With DFT-r2SCAN, we obtain for the perfect 0° (screw) dislocation in C (carbon) (space group Fd-3m, cubic) (Burgers vector 1/2⟨110⟩, line along ⟨110⟩, core structure: glide set, reconstructed with a double period, dipole array with cores 12 Å apart) (remark: this method missed its lab check; the lowest structure's cores lie off even spacing, which raises its energy a little) a core energy relative to the lowest-energy core structure in r2SCAN of 0.183 eV/Å.
With DFT-r2SCAN, we obtain for an H atom (neighbours Zn at 1.64 Å (which has 3 O), Zn at 1.73 Å (3 O); nearest O at 2.76 and 2.88 Å) at an O vacancy holding one H (charge 0; as H on metal; the missing O was bonded to 1 In and 2 Zn; nearest metals Zn at 1.8 Å, Zn at 1.8 Å, In at 2.6 Å, Ga at 3.3 Å and Ga at 3.7 Å) in amorphous multicomponent oxide with In, Ga and Zn cations in a mole ratio of 1:2:1 (remark: not checked against measurements; a learned potential made the glass; this form is never the stable one in HSE06) an isotropic part of the ¹H hyperfine tensor of 40.7 MHz, a ¹H A-tensor principal value (smallest by absolute value) of 36.6 MHz, a ¹H hyperfine coupling tensor principal component (intermediate in magnitude) of 37.2 MHz and a ¹H A-tensor principal value (largest by absolute value) of 48.3 MHz.
Calculations on the polar Pca2₁ phase of HfO<sub>2</sub> with 6.25 cat.% Y and compensating vacancies on 1.56% of O sites, the Y filling adjacent cation planes perpendicular to b in turn (stress-free Hf<sub>30</sub>Y<sub>2</sub>O<sub>63</sub> supercell, uniform polarization switching through the Pbcm phase, oxygen passing through the cation planes) with r²SCAN+rVV10 yield a mean distance moved by the anions relative to the cations of 0.697 angstrom and an average dynamical charge per anion along the switching path of -2.04 e.
Calculations on an O atom (bonded to 4 In at 2.17 to 2.33 Å) in glassy In<sub>2</sub>O<sub>3</sub> (pristine structure from quench run 1) with HSE06 on r²SCAN geometries (remark: such values missed their lab check; a learned potential made the glass) yield a ¹⁷O QCC (C_Q) of 2.56 MHz.
With DFT-r2SCAN, we obtain for tantalum-doped tetragonal HfO<sub>2</sub> (P42/nmc), 12.5% of cation sites occupied by Ta, with compensating vacancies on 3.12% of cation sites (0 GPa, Hf<sub>27</sub>Ta<sub>4</sub>O<sub>64</sub> quasirandom supercell, single configuration) (remark: not checked against measurements; the tetragonal cell is distorted, and is tetragonal only on average) a mean high-frequency relative permittivity of 4.78.
With r²SCAN-D4//ωB97X-D3(BJ), we obtain for the gas-phase ion-pair formation e⁻ + Pd(acac) → Pd⁺ + acac⁻ + e⁻ (acac: acetylacetonato) (remark: not checked against measurements) a thermochemical threshold at 0 K of 8.64 eV.
Calculations on vacancy-assisted Ni migration in TiAlN<sub>2</sub> (space group I4<sub>1</sub>/amd, tetragonal) (atomically ordered alloy, impurity substituting for nitrogen and paired with a vacant nitrogen site) with PBEsol on r²SCAN geometries (remark: not checked against measurements) yield a binding energy of the solute–vacancy pair (positive values mean binding) of 0.75 eV.
With r²SCAN+SOC, we obtain for LuRu<sub>3</sub>B<sub>2</sub> (space group P6/mmm, hexagonal) (r²SCAN geometry) a G/A (ballistic) across (0001) of 0.773 ×10¹⁵ S/m², a G/A (ballistic) across (10-10) of 0.561 ×10¹⁵ S/m², a G/A (ballistic) across (11-20) of 0.560 ×10¹⁵ S/m² and a G/A (ballistic) across (10-11) of 0.724 ×10¹⁵ S/m².
Calculations on the reaction O-H* + Hf(MeCp)2Me2 → O-Hf(MeCp)Me2* + MeCpH (Hf(MeCp)2Me2 = dimethylbis(methylcyclopentadienyl)hafnium) at a full inhibitor layer of bis(dimethylamino)dimethylsilane (bound by SiMe2(NMe2)2 + H* → SiC4H12N* + C2H7N; 1.7 per nm²) on amorphous HfO<sub>2</sub> with 6.7 OH/nm² (1.19 nm² supercell, gas pressure 10 Pa) with transition-state theory on r²SCAN+rVV10 (remark: not checked against measurements; a higher saddle may lie on the way; a surface atom is drawn up, over an unknown barrier; an unconfirmed saddle; crowded by its periodic images; one patch of a glass that a learned potential made; with estimated vibrations) yield a log10 of net reaction events per site per second at 150 °C, disregarding competing reactions of -34.2, a log10 of net reaction events per site per second at 250 °C, disregarding competing reactions of -28.2 and a log10 of net reaction events per site per second at 350 °C, disregarding competing reactions of -24.1.
Calculations on the dissociation of adsorbed SiFCH<sub>3</sub> into adsorbed CH<sub>3</sub> and SiF on the Si-terminated TaSi<sub>2</sub>(10-12) surface with r²SCAN+rVV10//rev-vdW-DF2 (remark: not checked against measurements) yield an energy of reaction with all species adsorbed separately of -0.39 eV.
Calculations on polar orthorhombic (Pca21) HfO<sub>2</sub> with La on 12.5% of the cation sites and Mo on 6.25% of the cation sites (stress-free boundary conditions, one quasirandom Hf<sub>26</sub>La<sub>4</sub>Mo<sub>2</sub>O<sub>64</sub> simulation cell, whole-cell polarization switching that swaps polar and spacer layers) with HSE06 on r²SCAN+rVV10 geometries yield a calculated bandgap (at the transition state) of 3.34 eV.
Calculations on CC(O)CCO_ad → 2 CCO_ad on Mo(321) with harmonic transition-state theory on rev-vdW-DF2 (remark: this method missed its lab check on barriers) yield a log10 of the forward rate coefficient in s⁻¹ at 200 °C of 3.0, a log10 of the forward rate coefficient in s⁻¹ at 300 °C of 4.9, a log10 of the forward rate coefficient in s⁻¹ at 400 °C of 6.3 and a log10 k<sub>b</sub> (s⁻¹ per site, unit coverages) at 300 °C of 0.4.